Relaxed structures from a DFT study of an O vacancy near the interface of SiO2 on the polar faces of Al0.25Ga0.75N

They can include metastable forms and reference structures, such as a clean host or a free molecule. Learned potentials proposed many of the starting structures, and made any amorphous part.

A periodic cell (Al40Ga118H12N150O145Si66, charge +2), relaxed in HSE06:
531
Lattice="11.0371 11.4701 0 -11.9201 11.4701 0 0.8757 -0.6175 24.9292" pbc="T T T"
N -2.968 7.188 0.473
N 2.296 8.845 0.461
N -3.422 18.639 0.485
N 1.87 20.289 0.472
N -6.852 11.048 0.598
N 4.618 11.059 0.593
N -2.076 4.154 0.682
N 3.294 5.718 0.727
N 0.163 6.446 0.705
N -6.04 7.92 0.693
N 5.42 7.929 0.694
N -2.518 15.626 0.693
N 5.804 16.36 0.742
N 2.859 17.177 0.725
N -0.274 17.909 0.718
N -3.694 10.307 0.83
N 7.782 10.314 0.846
N -5.678 16.363 0.77
N -1.165 21.025 0.848
N -1.107 1.128 0.933
N 1.031 3.389 0.853
N -0.726 9.566 0.85
N -10.042 11.873 0.885
N 1.43 11.886 0.885
N -1.557 12.61 0.943
N -4.7 13.37 0.885
N 6.779 13.371 0.87
N 0.588 14.862 0.866
N -7.793 14.165 0.977
N 3.688 14.164 0.965
Ga -3.446 5.411 1.234
Ga -1.182 7.714 1.229
Ga -7.375 9.283 1.224
Ga 4.09 9.299 1.219
Ga -1.625 19.176 1.233
Ga -0.327 4.697 1.332
Ga 1.918 7.032 1.268
Ga -4.251 8.502 1.303
Ga 7.219 8.507 1.3
Al -10.426 10.053 1.286
Al 1.044 10.069 1.289
Ga -5.124 11.544 1.349
Ga 6.348 11.552 1.343
Ga -8.177 12.311 1.313
Ga 3.297 12.317 1.313
Ga -3.891 16.878 1.263
Ga 1.486 18.489 1.281
Ga -2.47 2.391 1.397
Ga 2.778 3.975 1.432
Al 5.014 6.172 1.386
Al 9.485 10.85 1.432
Al -1.999 10.854 1.433
Ga -2.918 13.865 1.418
Ga 2.342 15.441 1.435
Ga -0.768 16.166 1.352
Al 4.581 17.634 1.377
Al 0.591 1.65 1.46
Al 0.143 13.126 1.473
Ga -6.017 14.635 1.514
Ga 5.466 14.639 1.498
N -3.456 5.451 3.228
N -1.216 7.721 3.209
N -4.33 8.482 3.249
N -7.384 9.22 3.221
N 4.092 9.227 3.222
N 1.086 9.985 3.208
N -1.658 19.185 3.213
N 0.647 21.446 3.205
N 0.616 1.646 3.323
N -0.322 4.691 3.28
N 4.991 6.218 3.289
N 1.959 7.013 3.259
N 7.146 8.481 3.252
N -2.051 10.796 3.307
N 9.432 10.792 3.306
N -5.159 11.556 3.299
N 6.317 11.559 3.295
N -8.206 12.321 3.286
N 3.268 12.327 3.29
N 0.168 13.117 3.336
N 8.518 13.877 3.341
N -0.768 16.16 3.297
N -3.899 16.918 3.252
N 4.551 17.684 3.277
N 1.518 18.475 3.264
N 2.792 4 3.365
N -2.964 13.879 3.359
N -6.027 14.675 3.425
N 5.453 14.677 3.41
N 2.35 15.468 3.369
Ga 1.015 3.44 3.941
Ga -2.102 4.212 3.91
Al 3.242 5.747 3.911
Ga 0.148 6.48 3.864
Ga -2.98 7.219 3.88
Al -6.067 7.983 3.855
Al 5.408 7.99 3.856
Al 2.366 8.759 3.874
Ga -0.715 9.501 3.853
Ga -3.837 10.27 3.905
Ga 7.644 10.275 3.894
Ga -6.92 11.016 3.91
Ga 4.558 11.024 3.905
Ga -9.983 11.795 3.868
Ga 1.493 11.8 3.875
Ga -1.617 12.595 3.922
Ga 9.867 12.597 3.91
Ga -7.819 14.122 3.937
Ga 3.667 14.128 3.94
Ga -2.544 15.679 3.93
Al -5.618 16.443 3.923
Al 5.867 16.446 3.911
Al 2.809 17.217 3.913
Ga -0.289 17.95 3.876
Ga -3.42 18.692 3.885
Al 1.929 20.222 3.879
Ga -1.152 20.967 3.852
Ga -4.729 13.338 3.966
Ga 6.755 13.346 3.954
Ga 0.574 14.911 3.951
N 3.203 5.75 5.824
N 0.16 6.451 5.842
N -2.983 7.243 5.831
N -6.087 8.021 5.764
N 5.391 8.029 5.775
N 2.375 8.739 5.806
N -0.735 9.513 5.806
N -10.009 11.807 5.816
N 1.466 11.813 5.829
N 9.848 12.586 5.845
N -5.625 16.438 5.828
N 5.86 16.442 5.809
N 2.766 17.225 5.819
N -3.422 18.714 5.844
N 1.934 20.199 5.807
N -1.177 20.974 5.805
N 0.975 3.448 5.874
N -2.06 4.217 5.861
N -3.887 10.307 5.86
N 7.594 10.31 5.854
N -6.911 11.004 5.874
N 4.569 11.013 5.874
N -1.635 12.588 5.86
N -4.76 13.308 5.902
N 6.723 13.313 5.891
N -7.837 14.114 5.874
N 3.645 14.124 5.883
N 0.525 14.921 5.887
N -2.507 15.683 5.883
N -0.281 17.917 5.857
Ga 0.586 1.625 6.444
Al -0.32 4.695 6.441
Al 1.893 6.984 6.406
Ga -1.208 7.735 6.433
Al -7.362 9.247 6.43
Al 4.111 9.261 6.421
Ga 1.023 10.029 6.433
Ga -2.086 10.785 6.422
Ga 9.401 10.788 6.411
Ga 8.513 13.873 6.436
Al 1.46 18.448 6.423
Ga -1.64 19.205 6.444
Ga 0.588 21.496 6.428
Ga 2.759 3.939 6.461
Ga -3.425 5.463 6.501
Ga 4.979 6.25 6.473
Ga -4.331 8.503 6.474
Ga 7.156 8.514 6.464
Al -5.189 11.553 6.47
Al 6.297 11.563 6.456
Ga -8.248 12.31 6.471
Ga 3.232 12.32 6.46
Ga 0.137 13.099 6.454
Ga -2.977 13.864 6.452
Ga -6.067 14.639 6.48
Ga 5.429 14.66 6.476
Ga 2.315 15.431 6.453
Al -0.767 16.168 6.458
Ga -3.868 16.934 6.496
Ga 4.548 17.717 6.49
N -0.324 4.666 8.33
N 1.888 6.97 8.322
N -7.338 9.213 8.336
N 4.137 9.24 8.341
N 9.391 10.776 8.348
N 1.445 18.421 8.341
N 0.603 1.588 8.384
N 2.791 3.895 8.413
N -1.248 7.757 8.38
N -4.381 8.479 8.436
N 7.113 8.487 8.442
N 1.02 10.088 8.416
N -2.095 10.78 8.359
N -5.206 11.579 8.361
N 6.282 11.582 8.352
N -8.289 12.354 8.421
N 3.191 12.363 8.425
N 0.152 13.062 8.404
N -2.996 13.857 8.381
N 8.496 13.861 8.357
N -6.111 14.681 8.441
N 5.383 14.697 8.435
N 2.33 15.39 8.397
N -0.791 16.138 8.358
N -1.683 19.217 8.405
N 0.575 21.55 8.398
N -3.48 5.443 8.456
N 5.016 6.254 8.5
N -3.928 16.916 8.467
N 4.586 17.71 8.485
Ga 0.069 6.46 8.928
Ga 2.35 8.764 8.897
Ga 9.829 12.58 8.938
Al 3.641 14.155 8.939
Ga 1.913 20.231 8.89
Ga 0.996 3.385 9.028
Ga -2.099 4.169 9
Ga 3.209 5.676 8.975
Ga -0.784 9.527 9.005
Ga -3.877 10.28 8.97
Ga 7.62 10.302 8.968
Ga -6.968 11.024 9.006
Ga 4.531 11.05 8.985
Al -10.014 11.843 8.986
Al 1.46 11.852 8.975
Ga -1.663 12.573 8.959
Ga -4.771 13.368 9.027
Ga 6.729 13.384 9.001
Al -7.836 14.111 9.021
Ga 0.553 14.868 9.025
Ga -2.561 15.626 8.997
Ga 2.811 17.154 9.029
Ga -0.356 17.926 8.956
Ga -1.212 21.004 9.006
Ga -3.013 7.239 9.087
Al -6.087 8.004 9.132
Al 5.398 8.039 9.073
Al -5.65 16.395 9.053
Al 5.844 16.419 9.124
Ga -3.443 18.713 9.074
N 9.808 12.593 10.84
N 3.596 14.185 10.794
N 1.861 20.173 10.841
N -2.084 4.112 10.913
N 0.116 6.488 10.854
N 2.313 8.715 10.87
N -3.848 10.293 10.884
N 7.642 10.299 10.885
N -7.002 10.972 10.945
N -10.042 11.833 10.901
N 1.466 11.864 10.931
N -1.682 12.603 10.873
N 6.768 13.38 10.947
N -7.849 14.12 10.885
N -0.318 17.93 10.914
N 0.969 3.31 10.979
N 3.155 5.733 10.994
N -2.991 7.247 11.03
N -0.763 9.572 10.999
N 4.491 11.025 10.97
N -4.733 13.382 10.973
N 0.488 14.804 10.981
N -2.599 15.586 10.954
N -5.669 16.406 11.039
N 2.734 17.193 11.022
N -1.208 21.02 11.002
N -6.155 8.059 11.108
N 5.323 8.102 11.1
N 5.832 16.393 11.083
N -3.428 18.692 11.069
Al 1.822 6.97 11.17
Al 1.415 18.432 11.164
Ga 1.031 10.057 11.323
Ga 0.601 21.514 11.329
Ga 4.933 6.253 11.402
Ga 3.277 12.431 11.37
Al 0.499 1.538 11.517
Ga -0.321 4.663 11.516
Ga -2.129 10.838 11.498
Ga 9.375 10.852 11.509
Ga -5.22 11.556 11.466
Ga 6.302 11.597 11.508
Al 0.051 13.034 11.518
Al 8.532 13.844 11.512
Ga -0.808 16.127 11.508
Ga -3.869 16.883 11.485
Ga -3.366 5.41 11.643
Ga -8.259 12.333 11.574
Al -2.985 13.819 11.555
Ga 5.351 14.555 11.596
Ga 2.725 3.844 11.677
Ga -1.208 7.73 11.718
Ga -4.305 8.551 11.677
Ga 7.196 8.578 11.659
Al -7.546 9.303 11.677
Al 3.92 9.359 11.677
Ga -6.135 14.544 11.697
Ga 2.268 15.368 11.652
Ga -1.611 19.216 11.734
Ga 4.519 17.698 11.791
O 0.184 0.999 13.14
O 4.724 13.569 13.089
H 2.78 3.967 13.2
H -0.956 7.888 13.226
O -8.499 9.474 13.189
O 3.008 9.659 13.197
O -5.013 11.475 13.242
O -0.204 12.516 13.159
O 8.794 13.613 13.205
H 2.263 15.256 13.181
H -1.397 19.342 13.246
O -0.184 5.128 13.253
O 6.417 11.287 13.264
O -2.61 13.713 13.255
O -1.101 16.413 13.265
O -2.871 5.317 13.37
O 7.56 8.895 13.425
O -3.971 9.007 13.431
O -8.046 12.372 13.356
O -6.296 14.386 13.506
O -2.403 11.122 13.638
O 9.061 11.058 13.626
O 4.568 17.633 13.621
Si -1.633 12.613 13.896
Si 9.807 12.586 13.903
O -3.779 16.559 13.935
Si 7.514 10.397 14.006
Si -3.996 10.506 13.997
Si -1.487 5.245 14.177
O 5.477 5.892 14.205
Si -7.222 13.335 14.339
Si -2.125 16.606 14.429
O 3.48 7.55 14.567
Si 3.222 9.156 14.732
Si 4.822 13.741 14.702
Si -8.262 9.222 14.784
O 5.958 14.892 14.954
Si -5.007 17.061 14.954
Si 3.805 17.818 15.026
O 2.849 19.105 14.969
O -6.846 9.897 15.095
O -1.933 18.07 15.085
O -1.476 4.003 15.209
Si 4.188 6.277 15.231
O -1.403 6.56 15.157
O 4.58 9.838 15.201
O -8.331 14.106 15.232
O 3.324 14.1 15.236
O 2.707 16.627 15.22
O -0.94 1.474 15.449
O 3.067 5.146 15.394
O -1.301 12.981 15.449
O 1.011 3.313 15.528
O 5.203 12.419 15.531
O -6.377 12.507 15.466
O 7.489 6.95 15.624
O 7.074 10.528 15.561
O -4.421 10.685 15.554
O 0.746 14.771 15.604
O -1.87 15.517 15.6
O 2.014 9.37 15.797
Si 2.323 15.202 15.837
Si 2.552 3.651 15.854
O -9.388 9.669 15.882
Si 5.529 10.904 15.947
Si -6.001 11.004 15.895
Si -0.512 2.972 15.963
O -3.673 5.572 16.013
Si -0.76 14.406 15.995
Si -2.936 18.739 16.149
Si 6.733 15.529 16.227
Si -2.492 6.694 16.321
O 9.141 8.841 16.322
O -5.337 16.138 16.268
O -6.272 6.516 16.355
O -2.767 8.31 16.543
O 4.922 6.612 16.651
O -0.434 9.648 16.68
O 7.727 14.449 16.901
O -0.653 21.616 16.914
Si 1.107 9.345 17.157
Si 0.824 21.036 17.271
Si -1.887 9.391 17.381
Si 9.775 9.831 17.427
O -6.362 10.745 17.442
O 2.484 15.302 17.419
O 5.583 15.739 17.352
O 2.609 3.561 17.453
Si 5.823 5.517 17.478
O 5.199 10.666 17.491
O -2.611 17.96 17.536
O -0.821 3.089 17.56
O -0.976 14.323 17.648
Si -5.784 5.799 17.748
O -2.739 10.76 17.725
O -1.925 6.266 17.771
O 8.819 11.087 17.768
O 1.197 7.92 17.956
O 0.736 19.533 17.959
Si -2.325 3.05 18.196
O 1.613 10.524 18.175
O 4.785 4.7 18.347
O -9.605 10.565 18.403
Si -2.289 14.359 18.5
O -4.962 17.495 18.525
O -4.475 6.367 18.577
Si 3.227 4.382 18.671
O 3.986 17.188 18.738
O -3.01 15.695 18.835
Si 2.747 16.145 18.759
Si -3.38 17.332 18.784
O -2.01 20.523 18.84
O 2.303 5.672 18.921
O -1.483 8.896 18.871
Si -2.944 5.893 18.975
Si -6.41 11.069 19.015
Si 5.136 11.101 19.037
O -2.867 13.034 19.047
O 1.449 17.09 18.993
O -2.781 4.294 19.132
Si -3.315 11.42 19.097
Si 8.204 11.697 19.167
O 4.221 12.438 19.174
O 8.564 13.253 19.163
Si 1.599 7.069 19.301
O -4.872 11.459 19.34
O -7.308 12.395 19.274
Si 1.043 18.629 19.302
O 6.643 11.495 19.393
Si 1.394 11.141 19.674
O -6.875 9.739 19.845
O 1.771 12.705 19.828
O 3.053 14.966 19.809
O 3.348 3.397 19.911
O 4.602 9.802 19.871
Si -10.017 11.084 19.89
O 2.186 1.173 20.125
O 2.739 7.912 20.059
O -0.157 10.929 20.051
Si 3.243 13.385 20.071
O 2.26 19.355 20.065
Si -1.307 9.814 20.198
Si 10.076 9.872 20.237
O 11.413 10.746 20.206
Si -8.266 13.325 20.216
O -2.871 17.927 20.169
O -2.412 6.616 20.311
O 0.306 6.739 20.266
O -0.262 18.422 20.273
O -2.644 10.71 20.375
O 8.884 10.923 20.415
Si -8.051 9.13 20.8
Si 3.389 9.204 20.77
O 2.265 10.369 20.789
O -9.117 10.325 20.983
Si -1.666 18.597 21.046
Si -1.065 7.103 21.072
O -1.04 8.71 21.319
O -1.869 20.169 21.317
O 3.883 13.392 21.547
O -7.506 13.439 21.621
O -6.092 11.238 22.13
O 5.349 11.239 22.112
O -7.734 8.64 22.319
O 3.686 8.748 22.304
O -1.836 17.911 22.524
O -1.267 6.46 22.581
Si 4.798 12.645 22.627
Si -6.628 12.636 22.678
O 5.38 4.21 23.245
O 1.609 7.305 23.233
O -5.25 8.627 23.178
O 6.186 8.636 23.17
O 4.945 15.676 23.22
O 1.167 18.767 23.248
O 0.032 4.26 23.299
O -0.436 15.776 23.293
O 2.347 16.165 23.347
O -1.255 1.909 23.386
O -2.676 4.092 23.372
O 2.776 4.698 23.351
O -4.017 6.271 23.392
O -1.692 13.417 23.36
O 5.992 13.414 23.407
O -3.126 15.59 23.391
O -4.514 17.727 23.4
O 1.572 0.849 23.512
O 4.685 6.621 23.547
O -2.653 8.35 23.491
Ga 6.022 10.373 23.534
O 1.112 12.365 23.524
O -5.443 13.416 23.458
O 8.767 8.322 23.569
Si 2.711 8.399 23.575
O 10.345 10.344 23.631
Ga -5.437 10.354 23.553
O -1.126 10.379 23.631
O -3.699 10.912 23.581
O 7.768 10.899 23.583
O 4.281 18.075 23.562
Si 2.305 19.83 23.587
Ga 1.214 5.568 23.68
Si -2.46 6.766 23.652
O -9.438 9.835 23.709
O 1.981 9.867 23.698
Ga 6.602 15.187 23.724
Ga 0.792 17.033 23.7
Si -2.956 18.205 23.671
Si -1.251 3.454 23.794
Si -5.282 7.223 23.847
Si 6.158 7.237 23.847
O -7.762 12.096 23.782
O 3.685 12.116 23.759
Si -1.698 14.95 23.811
Ga -4.886 15.208 23.764
Ga -0.179 0.585 23.882
Si 4.22 5.083 23.854
Ga -0.635 12.088 23.898
Si 3.795 16.543 23.852
Si 8.872 9.849 24.006
Si -2.592 9.86 23.993
Si -9.183 11.391 24.057
Si 2.269 11.418 24.056
H 1.937 2.754 24.758
H 0.1 9.054 24.761
H -3.875 12.732 24.791
H 7.613 12.725 24.775
H 1.492 14.219 24.772
H -0.341 20.508 24.759
H -6.817 13.598 24.896
H 4.661 13.59 24.883
